{"formula": "H at the asymmetric 52.2° grain boundary (3 -4 0)/(2 -11 10) (Σ75) in CsCl-type RuAl", "case": "lowest arrangement found, 3.0 solute atoms per nm²", "xc": "r²SCAN + Landauer transport", "remark": "this method missed its lab check on pure metals' clean boundaries; a lower structure may exist", "change in specific resistance relative to the clean grain boundary [fΩ m²]": 0.105, "resistance-area product [fΩ m²]": 1.45, "electron reflection coefficient R (mean), (3 -4 0) side incidence [%]": 66.2, "electron reflection coefficient R (mean), (2 -11 10) side incidence [%]": 66.3, "Landauer G/A [×10¹⁵ S/m²]": 0.4585}
{"formula": "Au", "sg": "Fm-3m", "case": "Pd migration by the vacancy mechanism, path: the lowest for long-range travel, on Au's site, paired with a vacancy of Au", "xc": "r²SCAN", "remark": "a rival form or path lies close; the same calculation in PBEsol missed its lab check", "activation volume for migration (positive when the barrier increases with pressure) [Å³]": 3.2, "dE_m/dε for in-plane biaxial strain, (111) plane (ε > 0 in tension, min. over orientations) [meV/%]": -18, "maximum ∂E_m/∂ε_biax over orientations, (111) plane, tensile strain positive [meV/%]": -15, "lowest (signed) strain coefficient of the migration energy among orientations, under uniaxial tension along [100] [meV/%]": -55, "(∂E_m/∂ε)_max over orientations, uniaxial stress along [100], tension positive [meV/%]": 24}
{"formula": "gas-phase dissociation HfCl3(SMe)⁺ → HfCl3⁺ + SMe", "xc": "ωB97M-V//ωB97X-D3(BJ)", "remark": "not checked against measurements", "energy change on dissociation at 0 K [eV]": 2.40}
{"formula": "amorphous Si3N4, surface groups: 4.3 NH2/nm² + 4.3 NH/nm²", "case": "reaction N-H* + Mo(NMe2)4 → N-Mo(NMe2)3* + HNMe2 (Mo(NMe2)4 = tetrakis(dimethylamido)molybdenum), 1.16 nm² surface unit cell, gas-phase pressure of 10 Pa", "xc": "transition-state theory on optB88-vdW//r²SCAN+rVV10", "remark": "r2SCAN+rVV10 missed its lab check on sticking probabilities; a structure isn't fully relaxed; its edge-sharing tetrahedra may be unusually reactive; one patch of a glass that a learned potential made; the adsorbed and transition states count from slightly different forms of the surface; the slab has a lower form", "log10(r_net / s⁻¹) per site at 150 °C, competing reactions neglected": 0.6, "log10(r_net / s⁻¹) per site at 250 °C, competing reactions neglected": -0.1, "log10(r_net / s⁻¹) per site at 350 °C, competing reactions neglected": -0.5, "log10(r_net / s⁻¹) per site at 450 °C, competing reactions neglected": -0.8}
{"formula": "scission of surface-bound CHNH into surface-bound CH and NH on the Hf/N termination of HfN(100)", "xc": "optB88-vdW//rev-vdW-DF2", "remark": "the same calculation in rev-vdW-DF2 missed its lab check; the program warned about an electronic state; a much lower path may exist", "transition-state energy relative to the adsorbed reactant [eV]": 2.11}
{"formula": "P segregant at the N-terminated Ru(0001)/TiN(111) coincidence interface", "case": "A = 1.01 nm² per solute, coincidence lattice of 16:13 surface meshes, azimuthal rotation 13.9°, TiN strained by 0.3% and 0.3%", "xc": "GGA-PBEsol", "remark": "not checked against measurements; an idealized interface, with no sites tried inside the TiN", "minimum segregation energy over all sites, relative to a substitutional site in bulk Ru (negative if bound) [eV]": -0.49}
{"formula": "SiO2(101) surface (α-cristobalite) bearing 4.9 OH/nm² as single silanols", "case": "reaction O-Mo(NMe2)3* + H2O → O-Mo(NMe2)2(OH)* + HNMe2 (co-reactant's ligand exchange; following O-H* + Mo(NMe2)4 → O-Mo(NMe2)3* + HNMe2; the grafted Mo is bonded to one O of the surface), slab model with a 1.63 nm² lateral cell", "xc": "RPBE//r²SCAN+rVV10", "remark": "not checked against measurements; a structure isn't fully relaxed", "energy change from the separated reactants to the separated products, at the energetically preferred site found [eV]": -0.39, "energy of reaction from isolated reactants to adsorbed products, before any product desorbs [eV]": -0.07, "desorption energy of the gaseous product [eV]": -0.04}
{"formula": "dissociative electron attachment to gas-phase BBr3(CO) producing BBr3⁻ and CO", "xc": "ωB97M-V//ωB97X-D3(BJ)", "remark": "not checked against measurements", "thermochemical threshold E_th(0 K) [eV]": -0.79}
{"formula": "B-substituted Al0.75Sc0.25N in the zinc blende structure, with a B cation site fraction of 8.33%", "case": "0 GPa, Al32Sc12B4N48 quasirandom supercell, single configuration", "xc": "r²SCAN+rVV10", "mean Bader charge on Al atoms [e]": 2.48, "mean Bader charge on Sc atoms [e]": 1.87, "mean Bader charge on B atoms [e]": 2.22, "mean Bader charge on N atoms [e]": -2.31}
{"formula": "monoclinic HfO2(001) on amorphous SiO2", "case": "Si atom (bonded to 4 O at 1.61 to 1.64 Å; 5.7 Å into the amorphous SiO2 from the interface) in a stack", "xc": "PBEsol ΔSCF on HSE06 geometries", "remark": "atoms' shifts narrowly missed their lab check; one small model of the interface; the frozen core made Si's shifts 12% too large in test molecules", "core-level shift (CLS) of Si 2p from its mean binding energy at interior sites of the amorphous SiO2 [eV]": 0.20, "initial-state (IS) term of the Si 2p core-level shift (CLS) with the mean line inside the amorphous SiO2 taken as zero [eV]": 0.22, "final-state (relaxation) component of the Si 2p chemical shift referenced to the mean peak position inside the amorphous SiO2 [eV]": -0.02}
{"formula": "polar o-phase (Pca21) ZrO2 (100) film with 6 layers of metal ions and vacuum on both sides", "case": "polar axis: c, biaxial strain: +1.5%, adsorbates: none", "xc": "r²SCAN+rVV10", "remark": "not checked against measurements; it may have no barrier to the lower form; only metastable", "ratio of mid-film to bulk polar displacement along the bulk polar direction [%]": 78, "magnitude of the in-plane relative cation–anion displacement in the middle of the slab [Å]": 0.213, "mid-film cation–anion polar displacement (out-of-plane magnitude) [Å]": 0.000}
{"formula": "SiH2(NHtBu)2 adsorbed on amorphous Al2O3 with 7.2 F per nm²", "case": "intact molecule, surface coverage 0.45 nm^-2", "xc": "r²SCAN+rVV10", "remark": "one small patch, and a learned potential made the glass; the surface is metastable, as it has a lower form; a bond of the surface opens", "minimum N-Al distance between adsorbate N and surface Al [Å]": 2.01, "maximum change in Si–N bond length upon adsorption [Å]": 0.127, "maximum change in C–N bond length upon adsorption [Å]": 0.076, "maximum change in Si–H bond length upon adsorption [Å]": -0.020}
{"formula": "gas-phase reaction CH3CHNC(CH3)NC(CH2)CH3 → CH3C(CH2)NCCH3 + CH3CHN", "xc": "a collision-limit estimate on r²SCAN-D4//PBE0-D3(BJ) with Lindemann falloff", "remark": "not checked against measurements", "upper-limit log10 k (k in s⁻¹) at 300 °C with 100 Pa of N2 as bath gas": -7.5}
{"formula": "non-crystalline HfO2 with 6.7 surface OH groups per square nanometer", "case": "reaction [C2H5O]* + Hf(OtBu)4 → OtBu* + [C2H5O]Hf(OtBu)3 (Hf(OtBu)4 = tetrakis(tert-butoxo)hafnium) at a full inhibitor layer of ethanol (bound by EtOH + OH* → C2H5O* + H2O; 5.9 per nm²), 1.19 nm² surface unit cell, gas-phase pressure of 10 Pa", "xc": "transition-state theory on rev-vdW-DF2//r²SCAN+rVV10", "remark": "not checked against measurements; crowded by its periodic images; from a constrained structure, not a true saddle; one patch of a glass that a learned potential made; the constraint may raise the top; with estimated vibrations", "activation energy for reaction out of the adsorbed state from the Arrhenius equation at 250 °C [eV]": 3.05, "decadic logarithm of the rate coefficient in s⁻¹ for reaction out of the adsorbed state at 250 °C": -20.6}
{"formula": "the aqueous cleavage of the Si-N bond of Si(NHSiH3)2(NH2)-NH2 (a cluster model of silicon nitride) by water (helped by H2PO4⁻)", "case": "3 further explicit waters, etchant at 1 mol/L, associative path", "xc": "ωB97M-V/C-PCM//B3LYP-D4", "remark": "this method missed its lab check; in ωB97M-V/SMD it lies below a neighboring minimum, so is no barrier from that side", "relative Gibbs energy of TS4 (hydrogen transfer, 25 °C, separated reactants taken as zero) [kJ/mol]": 1.5}
{"formula": "NH2/NH3-terminated AlN(0001), with NH2 on 3/4 and NH3 on 1/4 of the topmost Al atoms", "case": "reaction Ru(dmbd)(CO)3 → Ru(dmbd)(CO)2* + CO (Ru(dmbd)(CO)3 = tricarbonyl(2,3-dimethylbutadiene)ruthenium), 1.00 nm² surface unit cell, gas-phase pressure of 10 Pa", "xc": "transition-state theory on ωB97M-V//r²SCAN+rVV10", "remark": "r2SCAN+rVV10 missed its lab check on sticking probabilities; a lower path may exist; the polar slab has an unscreened field; the saddle may be that of another motion", "log10(r_net / s⁻¹) per site at 150 °C, competing reactions neglected": -12.5, "log10(r_net / s⁻¹) per site at 250 °C, competing reactions neglected": -10.1, "log10(r_net / s⁻¹) per site at 350 °C, competing reactions neglected": -8.4, "log10(r_net / s⁻¹) per site at 450 °C, competing reactions neglected": -7.2}